Calculated properties

When Sb2Se3 (Pnma) (-1.5% biaxial strain in the (100) plane) is calculated with PBE+D3(BJ), the longest distance from Se to its first shell of neighbours is 2.774 Å and the strain normal to the (100) plane is 1.575 %. We ran r2SCAN+D3(BJ) on Mo4S3Se4Te (Cm) (+0.8% uniaxial strain along [010]) and found that its longest distance from Se to its first shell of neighbours is 2.534 Å and its mean transverse strain is -0.159 %. When BiSb3Se2Te4 (Imm2) (at 1.5 GPa) is calculated with r2SCAN, the longest distance from Se to its first shell of neighbours is 3.156 Å and the change in volume is -3.490 %. When Al2SeS (Pmn21) (+1% uniaxial strain along [001]) is calculated with PBE, the longest distance from Se to its first shell of neighbours is 2.481 Å and the mean transverse strain is -0.461 %.